DFT results

| Compound | Space group | Case | Functional | Remark | Result |
|---|---|---|---|---|---|
| HfO2 | Pca21 | Si on Hf's site, in its lowest form at each charge | DFT (r2SCAN) | not checked against measurements | relaxation volume (charge 0) -2.8 Å³; slope of the formation energy with tensile biaxial strain in the (001) plane (charge 0) 5 meV/%; slope of the formation energy with tensile strain under uniaxial stress along [100] (charge 0) -75 meV/% |
| structurally rearranged OH-functionalized amorphous Al$_{2}$O$_{3}$ that has adsorbed 3.6 HF molecules per square nanometer | - | 1.11 nm² surface cell | r2SCAN+rVV10 | a rebuilt layer, which a real surface needn't reach; from a provisional projection; one patch of a glass that a learned potential made | mean H-O ICOHP (added H bonded to 1 O) -9.20 eV; mean H-O bond order ICOBI (added H bonded to 1 O) 0.74 |
| amorphous-phase InGaZnO$_{4}$ | - | O atom (bonded to 1 In, 1 Ga and 1 Zn; 2.62 Å from the defect) at an O vacancy holding one H (charge +1; as H on metal; the missing O was bonded to 1 Ga and 2 Zn; nearest metals Zn at 1.9 Å, Zn at 2.1 Å, Ga at 2.1 Å, Zn at 2.8 Å and In at 3.3 Å) | LAK on r2SCAN geometries | such values missed their lab check; a learned potential made the glass; includes a lasting rearrangement of the glass | quadrupole coupling C_Q of ¹⁷O 4.59 MHz |
| a-InGaZnO (In:Ga:Zn = 2:2:1) | - | O atom (bonded to 2 In and 2 Zn; 3.11 Å from the defect) at interstitial H (charge -1; as a hydroxyl; nearest metals Ga at 2.4 Å, Zn at 2.6 Å, Zn at 2.6 Å, In at 2.8 Å and Ga at 2.9 Å) | DFT (r2SCAN) | not checked against measurements; a learned potential made the glass; it may ionize in a larger cell; metals trap two of the electrons, and in HSE06 such forms are almost never as stable as charge +1; without the cell's charged background, about 0.2 eV higher per unit of positive charge; with the core hole its sign may differ | initial-state O 1s binding-energy shift (relative to its element's mean in the defect-free film) -0.16 eV; initial-state O 1s binding-energy shift (relative to the same atom without the defect) 0.01 eV |
| gas-phase reaction CoI(CO)$_{3}$⁻ → Co(CO)$_{3}$⁻ + I | - | - | ωB97M-V//ωB97X-D3(BJ) | not checked against measurements; the double hybrid and the other functionals disagree | dissociation energy at 0 K 3.11 eV |
| clean (110) surface of RuAl | - | F atom (bonded to Al and Ru of the surface) of reacted HF (split into F (on Al and Ru) and H (on Ru)), surface coverage 1.00 nm⁻² | r2SCAN ΔSCF on r2SCAN+rVV10 geometries | its lab check passed, but had no case like this; other products may be lower | core-level F 1s binding energy (from the Fermi level, calibrated to one measured line) 684.25 eV |
| NH3 adsorbed on fluorinated bixbyite Y2O3(111), with 9.3 F per nm² | - | coverage 0.52 per nm², intact | ωB97M-V//r2SCAN+rVV10 | not checked against measurements; one of several forms of this termination | adsorption energy (negative if bound) -0.99 eV |
| pristine W(110) | - | reaction [S]* + HfI4 → I* + [S]HfI3* at a full inhibitor layer of butanethiol (bound by BuSH → C4H9* + S* + ½ H2; 2.7 per nm²), A = 1.48 nm², P = 10 Pa | transition-state theory on optB88-vdW//r2SCAN+rVV10 | not checked against measurements; the product can fall back, so it assumes a further step that takes 1 s; with estimated vibrations | log10 of the net rate per site in s⁻¹, ignoring competing reactions (150 °C) -4.9; log10 of the net rate per site in s⁻¹, ignoring competing reactions (250 °C) -6.7; log10 of the net rate per site in s⁻¹, ignoring competing reactions (350 °C) -7.9 |
| MoO$_{2}$(CH$_{3}$)I(ads) on Mo(110) | - | - | rev-vdW-DF2 | this method missed its lab check | formation energy (against Mo(s), CH4(g), HI(g), H2O(g) and H2(g)) -4.20 eV |
| amorphous SiO2 with 4.1 OH per nm² | - | HfCl4 adsorbed on a full inhibitor layer of benzotriazole (bound by benzotriazole + OH* → C6H4N3* + H2O; 2.1 per nm²), 1.45 nm² cell | transition-state theory on optB88-vdW//r2SCAN+rVV10 | not checked against measurements; one patch of a glass that a learned potential made; the slab has a lower form; with estimated vibrations | Arrhenius activation energy of molecular desorption (250 °C) 1.18 eV; log10 of the rate constant of molecular desorption in s⁻¹ (150 °C) 3.2; log10 of the rate constant of molecular desorption in s⁻¹ (250 °C) 5.9; log10 of the rate constant of molecular desorption in s⁻¹ (350 °C) 7.7 |
| cadmoselite (CdSe) | - | copper replacing cadmium ($\mathrm{Cu_{Cd}}$) | r2SCAN+rVV10 with HSE06 band edges + a polaron self-interaction correction | such peaks were too low in GaN; this method missed its lab check on levels | emission peak if radiative (electron capture at charge 0) 0.39 eV |
| gas-phase electron-impact dissociative ionization Hf(NCO) + e⁻ → NCO⁺ + Hf + 2e⁻ | - | - | r2SCAN-D4//ωB97X-D3(BJ) | not checked against measurements; an atom's spin-orbit lowering may be too small | thermochemical threshold energy at 0 K 16.95 eV |
| CuAu-I Ga$_{0.5}$Al$_{0.5}$As | - | gold replacing gallium ($\mathrm{Au_{Ga}}$), ordered alloy | hybrid DFT (HSE06) | - | zero phonon line (hole capture at charge -2) 0.97 eV; relaxation energy (hole capture at charge -2) 0.11 eV; mean phonon energy (hole capture at charge -2) 31 meV; lower bound on the Huang Rhys factor (hole capture at charge -2) 3.8; classical barrier to nonradiative capture (hole capture at charge -2) 1.59 eV; emission peak if radiative (hole capture at charge -2) 0.85 eV |
| Ti$_{2}$AlC | P6$_{3}$/mmc | ruthenium replacing aluminum ($\mathrm{Ru_{Al}}$) | DFT (r2SCAN) | - | Bader charge of Ru -1.89 e; magnetic moment of Ru 0.12 μB; relaxation volume -5.4 Å³; shortest Ru-Ti distance 2.83 Å; shortest Ru-Al distance 2.97 Å |
| [Sb(OH)$_{3}$](aq) + H$_{2}$O ⇌ [Sb(OH)$_{4}$]⁻(aq) + H⁺(aq) | - | - | r2SCAN-D4/SMD//B3LYP-D4 with 12 explicit outer waters | the same calculation in ωB97M-V/SMD missed its lab check; the method's mean absolute error on like measurements is 2.6 log units | pKa at 25 °C 10.8 |
| an isolated pair of neutral Ag and La atoms | - | lowest electronic state found, relative to the separate atoms | scalar-relativistic MP2 | not checked against measurements | interaction energy (0.6 Å apart) 1965.4 eV; interaction energy (0.7 Å apart) 1142.5 eV; interaction energy (0.8 Å apart) 711.4 eV; interaction energy (0.9 Å apart) 443.1 eV; interaction energy (1 Å apart) 274.3 eV; interaction energy (1.1 Å apart) 171.3 eV |